Computed values

Within transition-state theory on optB88-vdW//r²SCAN+rVV10, the reaction [C6H5N]H* + MoCl5 → [C6H5N]MoCl4* + HCl at a full inhibitor layer of aniline (bound by aniline → C6H6N* + ½ H2; 2.6 per nm²) on pristine Mo(110) (in-plane cell area 1.54 nm², pressure of the gas 10 Pa) (remark: not checked against measurements; each molecule is taken to wait as the bound ion; the adsorbed precursor is ionized, so this holds only at about one per cell; with estimated vibrations) is found to have a log10 of net reaction events per site per second at 250 °C, disregarding competing reactions of -2.3, a log10 of net reaction events per site per second at 400 °C, disregarding competing reactions of 0.9 and a log10 of net reaction events per site per second at 550 °C, disregarding competing reactions of 2.0.

Mg on Al's site in alpha-Al2O3 (R-3c) (charge -1, no free-carrier scattering, averaged over directions) was studied in HSE06 (partly with r²SCAN force constants) + T-matrix and Boltzmann transport (remark: the same calculation in r2SCAN missed its lab check on dopants that give free carriers; the defect's scattering is probably a little low), where its kL (300 K, defect conc. 1e17 cm⁻³) equals 37.3 W/m·K, its phononic thermal conductivity at 300 K with 1 × 10¹⁸ defects per cubic centimeter equals 37.3 W/m·K, its lattice thermal conductivity at 300 K for a defect concentration of 1 × 10¹⁹ cm⁻³ equals 37.2 W/m·K, its phonon thermal conductivity at 300 K and a defect density of 1 × 10²⁰ cm⁻³ equals 36.0 W/m·K and its κph (T = 300 K, n_def = 1 × 10²¹ cm⁻³) equals 29.7 W/m·K.

gaseous SnCl4(C2H4) was studied in PBE0-D3(BJ), where its molecular dipole moment equals 0.77 D, its HOMO eigenvalue equals -8.10 eV, its calculated E_LUMO − E_HOMO equals 4.98 eV, its zero-point energy (ZPE) equals 149.8 kJ/mol, its standard molar entropy S°_m(298 K) equals 477 J/(mol K) and its wavenumber of the strongest IR-active mode in the harmonic approximation equals 400 cm^-1.

Within LAK on r²SCAN geometries, a Ga atom (bonded to 6 O; to 5 O without the defect; 2.60 Å from the defect) at interstitial H (charge -1; as a hydroxyl; nearest metals Zn at 2.2 Å, Ga at 2.2 Å, Ga at 2.6 Å, Zn at 2.8 Å and In at 3.1 Å) in amorphous InGaZnO4 (remark: such values missed their lab check; a learned potential made the glass; metals trap two of the electrons, and in HSE06 such forms are almost never as stable as charge +1; includes a lasting rearrangement of the glass; the sign means little, as η is near 1) is found to have a ⁷¹Ga QCC (C_Q) of -13.8 MHz.

Within LAK, CsCl-type CaHg (Pm-3m) (r2SCAN structure) is found to have a vF (Fermi-surface average) of 9.62 ×10⁵ m/s.

Within ωB97M-V/SMD//B3LYP-D4, the intermediate in the aqueous cleavage of the Si-Si bond of Si(BH3⁻)(SiH3)(OH)-SiH3 (a cluster model of silicon with boron) by HF2⁻ (3 further explicit waters, etchant at 1 mol/L, direct path with no adduct; at this point: with the bond broken and a new group on the center) (remark: continuum solvation is poor at so high a charge) is found to have an IAO-derived charge of the silicon center of 1.22 e, an intrinsic atomic orbital (IAO) charge of the departing silicon of -0.26 e and a Wiberg bond order (WBO) of the new silicon–fluorine bond of 0.57.

Within a collision-limit estimate on ωB97M(2)//PBE0-D3(BJ), the gas-phase reaction Ge(iPr)Cl3 → GeCl3 + iPr (remark: not checked against measurements) is found to have a maximum possible log10 k∞ at 200 °C, k∞ in s⁻¹ of -15.4, a maximum possible log10 k∞ at 300 °C, k∞ in s⁻¹ of -9.2 and a maximum possible log10 k∞ at 400 °C, k∞ in s⁻¹ of -4.9.

interstitial nitrogen just below the Al/Ni-terminated (110) surface of NiAl (N coverage of 1.4 atoms/nm², most favorable site 2.15 to 4.3 Å beneath the surface) was studied in RPBE on rescaled rev-vdW-DF2 geometries (remark: the same calculation in rev-vdW-DF2 missed its lab check on pure metals), where its E_abs = E(host + N) − E(host) − [E(NH3, gas) − 3/2 E(H2, gas)] equals 2.54 eV and its energy difference ΔE with respect to N at the surface adsorption site equals 1.58 eV.

the gas-phase reaction TaBr4 → TaBr3 + Br was studied in ωB97M-V//PBE0-D3(BJ) (remark: not checked against measurements; a ground state's spin is unsure), where its reaction enthalpy at 298 K equals 355.5 kJ/mol.

Within r2SCAN, a Ga atom (bonded to 4 O; 3.74 Å from the defect) at an O vacancy (charge 0; the missing O was bonded to 1 Ga and 2 Zn; nearest metals Ga at 1.6 Å, Zn at 1.6 Å, Zn at 2.8 Å, Zn at 3.0 Å and Zn at 3.3 Å) in amorphous InGaZnO_x (In/Ga/Zn molar ratio 2/1/1) (remark: not checked against measurements; a learned potential made the glass; with the core hole its sign may differ) is found to have an initial-state ΔBE(Ga 1s) vs. the Ga mean in the defect-free film of -0.24 eV and an initial-state Ga 1s core-level shift (CLS) from the same atom's binding energy in the pristine structure of 0.00 eV.

An Ag interstitial defect in beta-Si3N4 (charge -1, atom: Ag with 5 Si at 2.51 to 3.08 Å and 9 N at 2.52 to 2.97 Å, part of the defect) was studied in r²SCAN ΔSCF (remark: such values missed their lab check, which had only other elements), where its Ag 3d core-level shift with respect to Ag_Si in the -3 charge state equals 2.52 eV, its initial-state component of the Ag 3d XPS chemical shift, referenced to silver substituting for silicon in the -3 charge state equals 2.65 eV and its core-hole screening contribution to the Ag 3d binding-energy shift with respect to substitutional Ag_Si with charge -3 equals -0.13 eV.

a free-standing (011) film of 8 cation layers cut from monoclinic (P21/c) Hf0.5Zr0.5O2 (Hf and Zr in alternate planes, at -1.5% biaxial strain, bare) was studied in HSE06 on r²SCAN+rVV10 geometries (remark: not checked against measurements), where its surface formation energy (mean of both faces, relative to the equally strained crystal) equals 1.6 J/m^2, its energy relative to the unstrained bulk monoclinic (P21/c) phase equals 467.2 meV per cation, its energy of the corresponding bulk at the same strain with respect to unstrained monoclinic (P21/c) bulk equals 21.4 meV per cation and its absolute difference in E_vac between the top and bottom surfaces equals 0.14 eV.